Computed values

* Si<sub>2</sub>H<sub>6</sub> on Si-terminated C54 TiSi<sub>2</sub>(111) with a preadsorbed fluorine density of 15.4 × 10¹⁴ atoms/cm², 1.36 nm² cell: rev-vdW-DF2 (remark: this method missed its lab check on clean surfaces; the surface itself rearranges; the layer rearranges into a lower form than its reference; it may split as it lands; an adsorbed state may be short-lived; the layer has a lower arrangement that the search missed; may include a further rebuilding of the surface; it binds differently on the clean surface) change in adsorption energy from the clean surface (positive if weaker) 0.27 eV
* α-quartz SiO2 [P3221], N on O's site next to interstitial Na, charge +1, spin 1/2, about C1 symmetry, nucleus: Si with 3 O at 1.60 to 1.61 Å and 1 N at 1.73 Å, 1.73 Å from the atom with the most spin: HSE06 net spin on the atom (in its Voronoi cell) 0.006 electrons, net s spin on the atom (in its PAW sphere) -0.004 electrons, net p spin on the atom (in its PAW sphere) -0.006 electrons, net d spin on the atom (in its PAW sphere) 0.005 electrons